{"compound": "Pb2MnSiO6", "space_group": "R3, No. 146", "method": "r2SCAN+U", "enthalpy of formation [eV per atom]": -2.03}
{"compound": "CaBi2Te4", "space_group": "R-3m", "method": "r2SCAN+rVV10", "enthalpy of formation [eV per atom]": -0.72}
{"compound": "MnPt2Cu", "space_group": "P4/mmm", "method": "DFT-r2SCAN", "largest local moment [μ_B]": 4.03, "magnetization [T]": 0.00, "absolute value of the spin polarization at E_F [%]": 0.0, "energy change from FM to the most stable non-FM ordering [meV per magnetic atom]": -32}
{"compound": "MgCdSiS4", "space_group": "I-4, No. 82", "method": "DFT-r2SCAN", "mass per unit volume [g cm⁻³]": 3.06, "energy relative to competing phases [meV/atom]": 53, "energy of cohesion [eV per atom]": 3.76}
{"compound": "NaTlSe2", "space_group": "I-42d, No. 122", "method": "HSEsol", "total magnetic moment per atom [Bohr magnetons per atom]": 0.00}
{"compound": "NiBi2", "space_group": "Cmcm, No. 63", "method": "r2SCAN+rVV10", "mean atomic volume [Å³/atom]": 24.7}
{"compound": "GeF2", "space_group": "Pnma, No. 62", "experiment": "GeF2 (P212121): formation enthalpy -157.35 kcal/mol (298 K)", "method": "r2SCAN+rVV10", "enthalpy of formation [eV per atom]": -2.18}
{"compound": "LiSrAlF6 (LiSAF)", "method": "DFT-HSE06", "mean atomic volume [Å³/atom]": 12.8}